First-principles data

Compound & Case & Functional & Remark & Ligand-uptake reaction energy [eV] \\
\hline
MgF2(110) & reaction Mg* + F* + HBr(g) → MgBr* + HF(g) at a top Mg atom (originally bonded to 5 F), 1.58 nm² cell & ωB97M-V//r2SCAN+rVV10 & not checked against measurements; a state may be metastable & 0.92 \\
clean m-HfO2(-111) & reaction Hf(SCH3)3* + CH3SH(g) → Hf(SCH3)4* + H* (on O) at a top Hf atom (originally bonded to 6 O), 1.31 nm² cell & rev-vdW-DF2//r2SCAN+rVV10 & not checked against measurements; a state may be metastable; the last uptake includes an O atom's return to its site & -0.83 \\
clean m-ZrO2(-111) & reaction Zr(CF3COO)* + CF3COOH(g) → Zr(CF3COO)2* + H* (on O) at a top Zr atom (originally bonded to 6 O), 1.33 nm² cell & r2SCAN+rVV10 & not checked against measurements; a state may be metastable & -2.23 \\
clean In2O3(111) surface of the bixbyite phase & reaction InCl3(NMe3)* + NMe3(g) → InCl3(NMe3)2* at a top In atom (originally bonded to 5 O), 1.78 nm² cell & rev-vdW-DF2//r2SCAN+rVV10 & not checked against measurements; a state may be metastable & 0.02 \\
α-AlF3(01-12) with one extra AlF3 formula unit & reaction Al* + F* + HI(g) → AlI* + HF(g) at the added Al atom (originally bonded to 5 F), 1.92 nm² cell & rev-vdW-DF2//r2SCAN+rVV10 & not checked against measurements & 0.50 \\
HfF4 (100) surface & reaction Hf* + F* + CH3COOH(g) → Hf(CH3COO)* + HF(g) at a top Hf atom (originally bonded to 6 F), 1.52 nm² cell & HSE06-D3(BJ)//r2SCAN+rVV10 & not checked against measurements & -0.79 \\
fluorinated α-Al2O3(0001), with 15.3 F per nm² & reaction Al(hfac)2* + F* + Hhfac(g) → Al(hfac)3* + HF(g) at a top Al atom (originally bonded to 3 O and 3 F), 1.37 nm² cell & RPBE//r2SCAN+rVV10 & not checked against measurements & 0.37 \\
HfF4(100) with a single extra HfF4 formula unit & reaction HfCl2* + F* + HCl(g) → HfCl3* + HF(g) at the added Hf atom (originally bonded to 6 F), 1.52 nm² cell & HSE06-D3(BJ)//r2SCAN+rVV10 & not checked against measurements & 0.02 \\
ScF3(100) at its fivefold site & reaction Sc* + F* + Sn(acac)2(g) → Sc(acac)* + SnF(acac)(g) at a top Sc atom (originally bonded to 5 F), 1.62 nm² cell & RPBE//r2SCAN+rVV10 & not checked against measurements & -0.72 \\
fluorinated wurtzite ZnO(10-10), with 11.9 F per nm² & reaction Zn(tfac)* + F* + Htfac(g) → Zn(tfac)2* + HF(g) (tfac = trifluoroacetylacetonate) at a top Zn atom (originally bonded to 4 F and 1 O), 1.34 nm² cell & HSE06-D3(BJ)//r2SCAN+rVV10 & not checked against measurements; the surface is metastable, as it has a lower form & -0.46 \\
InF3 (01-12) surface & reaction In* + F* + HBr(g) → InBr* + HF(g) at a top In atom (originally bonded to 6 F), 1.17 nm² cell & RPBE//r2SCAN+rVV10 & not checked against measurements & -0.37 \\
bare rutile-phase TiO2(110) slab & reaction Ti(CH3COO)3* + CH3COOH(g) → Ti(CH3COO)4* + H* (on O) at a top Ti atom (originally bonded to 5 O), 1.15 nm² cell & rev-vdW-DF2//r2SCAN+rVV10 & not checked against measurements; a state may be metastable; crowded by its periodic images; sensitive to the slab's thickness & -0.60 \\
NiCl2(10-14) & reaction Ni(C2H5)* + Cl* + C2H6(g) → Ni(C2H5)2* + HCl(g) at a top Ni atom (originally bonded to 5 Cl), 1.44 nm² cell & rev-vdW-DF2//r2SCAN+rVV10 & not checked against measurements; another spin state is close in energy; includes a rearrangement of the surface; its electronic state is in doubt & 1.06 \\
bare monoclinic ZrO2(-111) & reaction Zr* + Hhfac(g) → Zr(hfac)* + H* (on O) at a top Zr atom (originally bonded to 6 O), 1.33 nm² cell & rev-vdW-DF2//r2SCAN+rVV10 & not checked against measurements & -2.51 \\
beta-ZrF4 (-111) & reaction ZrCl2* + F* + HCl(g) → ZrCl3* + HF(g) at a top Zr atom (originally bonded to 6 F), 1.80 nm² cell & ωB97M-V//r2SCAN+rVV10 & not checked against measurements; a state may be metastable & 0.49 \\
SnF4(001) & reaction Sn* + F* + CH4(g) → Sn(CH3)* + HF(g) at a top Sn atom (originally bonded to 6 F), 1.65 nm² cell & RPBE//r2SCAN+rVV10 & not checked against measurements & 0.22 \\
SiO2(101) (α-cristobalite) with 4.9 F nm⁻² & reaction Si* + F* + NH3(g) → Si(NH2)* + HF(g) at a top Si atom (originally bonded to 3 O and 1 F), 1.63 nm² cell & rev-vdW-DF2//r2SCAN+rVV10 & not checked against measurements & 0.70 \\
GaF3(01-12) with a single extra GaF3 formula unit & reaction Ga(hfac)* + F* + Hhfac(g) → Ga(hfac)2* + HF(g) at the added Ga atom (originally bonded to 6 F), 2.01 nm² cell & ωB97M-V//r2SCAN+rVV10 & not checked against measurements & -0.74 \\
Ga2O3(010) (β phase, bare surface) & reaction Ga* + HCOOH(g) → Ga(HCOO)* + H* (on O) at a top Ga atom (originally bonded to 3 O), 1.37 nm² cell & ωB97M-V//r2SCAN+rVV10 & not checked against measurements; the surface is metastable, as it has a lower form & -3.49 \\
CuCl2 (001) surface & reaction Cu(OCH3)* + Cl* + CH3OH(g) → Cu(OCH3)2* + HCl(g) at a top Cu atom (originally bonded to 4 Cl), 1.67 nm² cell & r2SCAN+rVV10 & not checked against measurements; a lower magnetic state may exist; a state may be metastable & 0.48 \\
GaN(0001), with three Cl for every four top Ga atoms & reaction Ga* + Cl* + Hacac(g) → Ga(acac)* + HCl(g) at a top Ga atom (originally bonded to 3 N and 2 Cl), 1.05 nm² cell & rev-vdW-DF2//r2SCAN+rVV10 & not checked against measurements; the polar slab has an unscreened field & 0.15 \\